DFT results

* Al$_3$Ga$_2$As$_4$Sb in R3m, +3.6% biaxial strain in the (10-10) plane, other dimensions held: PET-OMat-S (machine-learned potential) E(ε) − E(0) 26.96 meV per atom, mean in-plane stress σ$_∥$ (positive = tensile) 4.413 GPa
* ordered Sn$_{0.25}$Si$_{0.25}$Ge$_{0.5}$ in P3m1, -0.75% biaxial strain in the (0001) plane: PET-OMat-S (machine-learned potential) E(ε) − E(0) 1.132 meV per atom, mean in-plane stress σ$_∥$ (positive = tensile) -0.942 GPa